{"formula": "In6P2As3Sb", "sg": "P-4m2, no. 115", "case": "neutral antimony-on-arsenic antisite defect (site 2 of 2), vs. pure elements, 24 atoms/cell", "xc": "DFT (LDA)", "remark": "doubtful: it includes the strain energy of another functional's geometry", "formation energy [eV]": 0.2}
{"formula": "V4SbSe8", "sg": "I-4m2, no. 119", "case": "neutral interstitial hydrogen atom, vs. pure elements, 26 atoms/cell", "xc": "DFT-PBEsol", "formation energy [eV]": 0.3}
{"formula": "AsSeCl", "case": "neutral selenium-on-chlorine antisite defect in a sheet, vs. pure elements, 36 atoms/cell", "xc": "DFT-PBEsol", "formation energy [eV]": 1.2}
{"formula": "Sc2Zn2O5", "sg": "P-3m1, no. 164", "case": "neutral vacant oxygen site (next to 3 Sc and 3 Zn), vs. pure elements, 36 atoms/cell", "xc": "DFT-r2SCAN", "formation energy [eV]": 5.4}
{"formula": "YRh2Sn", "sg": "P4/mmm, no. 123", "case": "neutral vacant tin site, vs. pure elements, 32 atoms/cell", "xc": "DFT-HSE06", "remark": "doubtful: it includes the strain energy of another functional's geometry", "formation energy [eV]": 1.4}
{"formula": "Ba3RuCu2O9", "sg": "P-3m1, no. 164", "case": "neutral interstitial hydrogen atom, vs. pure elements, 30 atoms/cell", "xc": "DFT-r2SCAN", "remark": "doubtful", "formation energy [eV]": -1.3}
{"formula": "BaPtAl6", "sg": "P4/mmm, no. 123", "case": "neutral platinum interstitial, vs. pure elements, 32 atoms/cell", "xc": "DFT (LDA)", "remark": "doubtful: it includes the strain energy of another functional's geometry", "formation energy [eV]": -1.1}
{"formula": "Cd3Hg3S2Te4", "sg": "Pm, no. 6", "case": "neutral vacant tellurium site (site 2 of 4), vs. pure elements, 24 atoms/cell", "xc": "DFT-PBEsol", "formation energy [eV]": 1.6}
{"formula": "CaZnGe", "sg": "P63/mmc, no. 194", "case": "neutral vacant germanium site, vs. pure elements, 24 atoms/cell", "xc": "DFT-PBEsol", "formation energy [eV]": 2.2}
{"formula": "ZrSiC2", "sg": "P3m1, no. 156", "case": "neutral vacant carbon site (4-fold site), vs. pure elements, 36 atoms/cell", "xc": "PET-OMat-S (machine-learned potential)", "formation energy [eV]": 0.1}
{"formula": "Ag12Ga3Sn", "sg": "P4/mmm", "case": "neutral Ag-on-Ga antisite (site 1 of 2), 32-atom cell, from the pure elements", "xc": "DFT-HSE06", "remark": "doubtful: it includes the strain energy of another functional's geometry", "formation energy [eV]": -0.1}
{"formula": "Au2Cu2Sn", "sg": "P4/mbm, no. 127", "case": "neutral vacant tin site, vs. pure elements, 30 atoms/cell", "xc": "r2SCAN+SOC", "remark": "doubtful: it includes the strain energy of another functional's geometry", "formation energy [eV]": 0.8}
{"formula": "HfCr2", "sg": "Fd-3m, no. 227", "case": "neutral vacant chromium site, in the hafnium-rich limit, using a cell of 24 atoms", "xc": "DFT-r2SCAN", "formation energy [eV]": 3.8}
{"formula": "YSc2Zn", "sg": "P4mm, no. 99", "case": "neutral zinc-on-scandium antisite defect (13-fold site), vs. pure elements, 32 atoms/cell", "xc": "OFR2", "remark": "doubtful: it includes the strain energy of another functional's geometry", "formation energy [eV]": 0.2}
{"formula": "Mg5Cd3S8", "sg": "P-4, no. 81", "case": "neutral magnesium-on-cadmium antisite defect (site 2 of 2), vs. pure elements, 32 atoms/cell", "xc": "DFT-r2SCAN", "formation energy [eV]": -1.7}
{"formula": "In5N2PAs2", "sg": "Imm2, no. 44", "case": "neutral vacant indium site (next to 3 N), vs. pure elements, 30 atoms/cell", "xc": "DFT (LDA)", "remark": "doubtful: it includes the strain energy of another functional's geometry", "formation energy [eV]": 4.1}